MACE-MPA-0 (machine-learned potential) predicts that VSnH (space group P6̄m2, hexagonal) (remark: doubtful: it relaxed to a cell whose proportions differ from the given one's by over 8%) has a lowest optical-branch frequency at the BZ center (negative for an imaginary mode) of 135.7 cm^-1.